Computed values

CdLi₂O₂ (No. 164) | derived from AMSET without the carriers' screening of phonons (r²SCAN's bands fitted to HSE06's, with spin-orbit coupling), and from the phonons' Boltzmann equation (r²SCAN) | maximum n-type thermoelectric figure of merit at 900 K (κ_L scaled from 300 K): 0.0845
Cu₃Dy₃Sb₄ (No. 220) | DD-r²SCANH (remark: 4f levels left out) | smallest vertical gap relative to the band gap E_g, both from DD-r2SCANH: 0.05 eV